Computed values

According to G0W0 with the Bethe-Salpeter equation (from r²SCAN), monoclinic Ge4O9Sn (C2, No. 5) has a G0W0-BSE energy of the first direct exciton of 5.02 eV and a calculated exciton binding energy included in the optical gap of 0.81 eV.

At the r2SCAN level, the orthorhombic BaIn4Ir (001) surface (Pmma, No. 51) (remark: on (001), next to Ba and In) shows an adsorption energy ΔE_ads of CH4 dissociated into neighboring fragments, calculated with r2SCAN of 0.22 eV.

According to r2SCAN, orthorhombic BrSeY (Pmmn, No. 59) has a total magnetic moment per atom of 0.00 μB per atom.

At the r²SCAN, against HSE06's band edges level, substitutional Pr on the Ti site in geikielite (MgO3Ti) (R-3, No. 148) shows an acceptor level position above E_v of 1.63 eV.